* V2Pd8NiRu (C2/m), +0.8% uniaxial strain along [010]: HSE06 electronic density of states near the Fermi level (within about 0.4 eV) 0.695 states/eV per atom, strain energy 0.445 meV per atom, σ$_{uniaxial}$ (tensile > 0) 1.199 GPa
* La$_{2}$SbS (No. 12): PBEsol electronic density of states near the Fermi level (within about 0.4 eV) 0.455 states/eV per atom, highest Gamma-point phonon wavenumber of the calculated cell 195.2 1/cm
* Ti3TaMoAl (I4/mmm, #139): vdW-DF-C09 electronic density of states near the Fermi level (within about 0.4 eV) 1.246 states/eV per atom
* Ti$_{4}$Bi$_{2}$Sb$_{5}$As (No. 38), +2.4% (010) biaxial strain, out-of-plane dimension fixed: LDA electronic density of states near the Fermi level (within about 0.4 eV) 0.523 states/eV per atom, strain energy 16.90 meV per atom, average in-plane normal stress (+ tensile, − compressive) 5.008 GPa